Simulation summary

Compound; Symmetry; System; Theory; Result
Al6Co5Pt; Cmmm, #65; -; PBEsol; "density of states within about 0.4 eV of the Fermi level 0.501 states/eV per atom; spin polarisation near the Fermi level 21.80 %; shear modulus (Hill average) 76.10 GPa; Young's modulus (Hill average) 201.6 GPa; largest spin moment on one atom 0.339 μB; Poisson's ratio (Hill average) 0.325"
Fe2HfPd9; P4/mmm, #123; -; PBEsol; "density of states within about 0.4 eV of the Fermi level 0.844 states/eV per atom; spin polarisation near the Fermi level -35.47 %; shear modulus (Hill average) 80.96 GPa; Young's modulus (Hill average) 213.9 GPa; elastic constant C11 266.6 GPa; elastic constant C12 167.4 GPa"
SSc5Se4Si; C2/m, #12; biaxially strained by -3% in the (001) plane, cell otherwise fixed; r²SCAN; "density of states within about 0.4 eV of the Fermi level 0.217 states/eV per atom; energy relative to the unstrained cell 25.81 meV/atom; mean in-plane stress, positive in tension -6.709 GPa"
NbTe2; P63/mmc; +2% biaxial strain in the (0001) plane, other dimensions held; vdW-DF3-opt2; density of states within about 0.4 eV of the Fermi level 0.699 states/eV per atom
C2P2Ta3V; P-3m1, #164; -; HSE06; density of states within about 0.4 eV of the Fermi level 0.279 states/eV per atom
Mo3Co4Ni5; P4/mmm; -2.25% uniaxial strain along [110], other dimensions held; LDA; density of states within about 0.4 eV of the Fermi level 1.252 states/eV per atom
W2Ir3Ru3; P-3m1; -; HSE12s+SOC; density of states within about 0.4 eV of the Fermi level 0.329 states/eV per atom
Ag3AlF8; C222; -1% uniaxial strain along [100]; AM05; density of states within about 0.4 eV of the Fermi level 0.532 states/eV per atom
AlCu11; C2/m; -; r²SCAN+rVV10; density of states within about 0.4 eV of the Fermi level 0.285 states/eV per atom
Mg6Zr3Sc5; Amm2; Amm2 order with 25% unlike pairs; PBEsol; "density of states within about 0.4 eV of the Fermi level 0.913 states/eV per atom; energy relative to the Amm2 order with 62% unlike pairs 9.061 meV/atom"
AuInNi8Sn2; P3m1, #156; at 8 gigapascals; vdW-DF2; density of states within about 0.4 eV of the Fermi level 0.955 states/eV per atom
5H-BaO3V; -; -; r²SCAN; density of states within about 0.4 eV of the Fermi level 0.343 states/eV per atom
AsHf6MnP; P-6, #174; alternating spin-up and spin-down (10-11) planes; PBEsol; density of states within about 0.4 eV of the Fermi level 0.818 states/eV per atom
Ge3Si5Y4; C2, #5; -; LDA; density of states within about 0.4 eV of the Fermi level 0.380 states/eV per atom
Al2As3In4N3; P3m1, #156; lattice fixed to that of In4Ga2N3As3; PBEsol; density of states within about 0.4 eV of the Fermi level 0.146 states/eV per atom
Al2Co7; P-3m1, #164; non-spin-polarized; LDA; density of states within about 0.4 eV of the Fermi level 2.253 states/eV per atom